Computed values

At the PBEsol level, WTa(010) surface [Cmm2, #35] (6.9 Å film) shows a surface energy of 3.13 J/m².